Mg-doped tetragonal (P42/nmc) ZrO₂ with Mg on 6.25% of cation sites and compensating vacancies on 3.12% of O sites, lattice-matched to the polar phase's (111) plane under -2% biaxial strain, own minimum-energy orientation, cation disorder from a single Zr₃₀Mg₂O₆₂ SQS by HSE06 on r²SCAN+rVV10 geometries (remark: the same calculation in r2SCAN+rVV10 missed its lab check) -> energy relative to the antipolar Pbca film -4.3 meV per formula unit